DFT results

## YCuSTe (P21/c), (010) surface, 11.0 Å film
r2SCAN results
CBM depth below vacuum: 4.60 eV

## YHBrI (P3̄m1, No. 164), isolated sheet, 1L nanosheet
HSE06+D3 results
remark: doubtful
CBM depth below vacuum: 2.29 eV

## In₈TeS₂Se₅ (Pm, No. 6), isolated sheet, 1L nanosheet
r2SCAN+D3(BJ) results
remark: doubtful
CBM depth below vacuum: 4.12 eV

## SrVZnF₆ (P312, No. 149), (112̄0) surface, 10.8 Å thick film
PBEsol results
CBM depth below vacuum: 2.94 eV